Simulation summary

Formula	System	Method	Remark	Segregation energy vs. lowest-energy bulk site in Mo (E_seg < 0: bound) [eV]
O_i at the bcc Mo Σ33 (-2 -13 5)/(-3 -3 2) asymmetric boundary (33.6°)	site 3 of 90, sorted from most to least stable with an ML potential, 0.72 solute atoms nm⁻²	RPBE	not checked against measurements	-2.10